Within SG4, a neutral Sr vacancy (site 3 of 7) in BaSr15 (P4/mmm) (32-atom cell, Sr-rich) (remark: doubtful: it includes the strain energy of another functional's geometry) is found to have an energy of formation of 1.2 eV.
Within DFT-LDA, a neutral Mg-on-Pb antisite (next to 3 S and 3 Se) in Mg2Pb3S4Se (C2/m) (30-atom cell, from the pure elements) (remark: doubtful: it includes the strain energy of another functional's geometry) is found to have an energy of formation of -1.3 eV.
A neutral Ni_{Cu} center in Co4NiCu3 (R-3m) (32-atom cell, from the pure elements) was studied in PET-OMat-S (machine-learned potential), where its energy of formation equals -0.2 eV.
A neutral Ca_{Mg} center in BaCaMgZn (F-43m) (32-atom cell, from the pure elements) was studied in r²SCAN, where its energy of formation equals 0.5 eV.